{"compound": "cubic Laves phase CaPt2", "method": "DFT-r2SCAN", "volume [Å³ per atom]": 18.7}
{"compound": "Pd5Co2Sn", "space_group": "I4/mmm", "method": "DFT-r2SCAN", "volume [Å³ per atom]": 14.6}
{"compound": "Pt2Pd3Si4", "space_group": "P3m1", "system": "external pressure of 2.5 GPa", "method": "r2SCAN+D3(BJ)-ATM+SOC", "volume [Å³ per atom]": 15.7}
{"compound": "MnPd2", "space_group": "Fmmm", "method": "DFT-PBEsol", "volume [Å³ per atom]": 14.1}
{"compound": "MgSn2Se3", "space_group": "C2/c", "method": "DFT-PBEsol", "volume [Å³ per atom]": 24.6}
{"compound": "IrAl8", "space_group": "I4/mmm", "system": "-2.25% biaxial strain parallel to (110)", "method": "HISS", "volume [Å³ per atom]": 14.8}
{"compound": "HgGeS", "space_group": "P3m1", "method": "rev-vdW-DF2", "volume [Å³ per atom]": 25.6}
{"compound": "Co3PdGe4", "space_group": "C2/m", "method": "HSE12s", "volume [Å³ per atom]": 13.5}
{"compound": "Ca2Sc3S6", "space_group": "C2/m", "method": "DFT-HSE06", "volume [Å³ per atom]": 21.4}
{"compound": "SnCu2SeS2", "space_group": "C2/m", "method": "DFT-PBEsol", "volume [Å³ per atom]": 18.9}
{"compound": "Hf3Ti3CoSb2", "space_group": "P-62m", "method": "DFT (LDA)", "volume [Å³ per atom]": 18.1}
{"compound": "Ba2In7Sn", "space_group": "P-4m2", "system": "-0.5% axial strain in the [110] direction", "method": "DFT-r2SCAN", "volume [Å³ per atom]": 30.6}